crystal & case & theory & remark & calculated mean energy of the minority-spin Sb s level in the gap (above the valence band edge) [eV] & calculated bottom of the minority-spin Sb s level in the gap (above the valence band edge) [eV] & calculated top of the minority-spin Sb s level in the gap (above the valence band edge) [eV] & filling of the minority-spin Sb s level in the gap [%] & share on Sb of the minority-spin Sb s level in the gap [%] \\
\hline
Pmc21 MgZnO$_{2}$ doped with 2.6×10^21 cm^-3 Sb on Zn sites (12.5% substitution) & ordered alloy, charge-neutral dopants repeated periodically, cell at the pristine-host r2SCAN lattice, dopant site symmetry m (Cs), spin-orbit omitted & HSE06 on r²SCAN geometries & not checked against measurements; the host is distorted throughout the cell; another form is close in energy, and other methods may prefer it & 1.69 & 1.60 & 1.76 & 100 & 29 \\